BEEF-vdW run on Ti₂Nb₂GaC₃ [P6₃/mmc, no. 194], Zr-on-Ti substitution, dopant: Zr, 8.33% finished: density of states N(E) averaged over approximately EF ± 0.4 eV = 0.459 states/eV per atom
HSE run on Zr₂MoCu [Fm3̄m, no. 225], neutral vacancy on the Mo sublattice, supercell of 32 atoms finished: density of states N(E) averaged over approximately EF ± 0.4 eV = 0.634 states/eV per atom
GGA-PBEsol run on KFeAs [P4/nmm], Cu substituting for Fe, 1 in 8 finished: density of states N(E) averaged over approximately EF ± 0.4 eV = 0.747 states/eV per atom, spin polarisation in the vicinity of the Fermi level = -1.30 %
r²SCAN run on Ti3Ge2 [P4/mbm], neutral Ti vacancy (4-fold site), 30-atom cell finished: density of states N(E) averaged over approximately EF ± 0.4 eV = 0.739 states/eV per atom